Calculated properties

Mn₂Fe₂Rh₅Hg₃ [Cmme] by r2SCAN meta-GGA (remark: the magnetic order is undecided) → site magnetic moment (max.) 3.86 μ_B, magnetisation μ0M 1.11 T, magnitude of the spin polarization at the Fermi level 40 %, lowest energy among non-FM spin configurations, referenced to FM 1 meV per magnetic atom
FeRu₂Al₃ [Cmmm] by r2SCAN meta-GGA → site magnetic moment (max.) 2.44 μ_B, magnetisation μ0M 0.00 T, magnitude of the spin polarization at the Fermi level 0.00 %, lowest energy among non-FM spin configurations, referenced to FM -19 meV per magnetic atom
manganese arsenide [P6₃/mmc] by r2SCAN meta-GGA → site magnetic moment (max.) 3.96 μ_B, magnetisation μ0M 1.29 T, magnitude of the spin polarization at the Fermi level 49 %, lowest energy among non-FM spin configurations, referenced to FM 43 meV per magnetic atom [measured: MnAs (NiAs type, P63/mmc): ordered moment = 2.7 μB (powder, for Mn, 293 K, magnetic form factor extrapolated to zero scattering vector, neutron diffraction); MnAs (hexagonal, P63/mmc): saturation magnetisation = 0.842 T]
Co₂Ni₂N [Pmma] by r2SCAN meta-GGA (remark: the magnetic order is undecided) → site magnetic moment (max.) 2.14 μ_B, magnetisation μ0M 0.00 T, magnitude of the spin polarization at the Fermi level 0.00 %, lowest energy among non-FM spin configurations, referenced to FM -3 meV per magnetic atom
CsBa₇Hf₈N₁₆ [Amm2] by r2SCAN meta-GGA (remark: the magnetic order is undecided) → site magnetic moment (max.) 0.10 μ_B, magnetisation μ0M 0.01 T, magnitude of the spin polarization at the Fermi level 29 %
MgCr₄Pd₅Pt₂ [P4/mmm] by r2SCAN meta-GGA → site magnetic moment (max.) 3.18 μ_B, magnetisation μ0M 0.00 T, magnitude of the spin polarization at the Fermi level 0.00 %, lowest energy among non-FM spin configurations, referenced to FM -348 meV per magnetic atom
Sc4Zr4In [I4/mmm] by r2SCAN meta-GGA (remark: the magnetic order is undecided) → site magnetic moment (max.) 0.17 μ_B, magnetisation μ0M 0.00 T, magnitude of the spin polarization at the Fermi level 0.00 %, lowest energy among non-FM spin configurations, referenced to FM -3 meV per magnetic atom
CeNbO4 [I41/amd] by r2SCAN meta-GGA (remark: the magnetic order is undecided) → site magnetic moment (max.) 0.94 μ_B, magnetisation μ0M 0.12 T, lowest energy among non-FM spin configurations, referenced to FM 0.0 meV per magnetic atom
MnFe2Al2 [Cmmm] by r2SCAN meta-GGA → site magnetic moment (max.) 3.32 μ_B, magnetisation μ0M 0.00 T, magnitude of the spin polarization at the Fermi level 0.00 %, lowest energy among non-FM spin configurations, referenced to FM -24 meV per magnetic atom
LaCo₈NiSi₄ [I4/mcm] by r2SCAN meta-GGA → site magnetic moment (max.) 1.66 μ_B, magnetisation μ0M 0.60 T, magnitude of the spin polarization at the Fermi level 29 %, lowest energy among non-FM spin configurations, referenced to FM 22 meV per magnetic atom
TiCoAs [P-62m] by r2SCAN meta-GGA → site magnetic moment (max.) 0.88 μ_B, magnetisation μ0M 0.00 T, magnitude of the spin polarization at the Fermi level 0.00 %, lowest energy among non-FM spin configurations, referenced to FM -11 meV per magnetic atom
LaNb₇S₁₆ [Pmma] by r2SCAN+rVV10 (remark: the magnetic order is undecided) → site magnetic moment (max.) 0.41 μ_B, magnetisation μ0M 0.00 T, magnitude of the spin polarization at the Fermi level 4 %, lowest energy among non-FM spin configurations, referenced to FM -1 meV per magnetic atom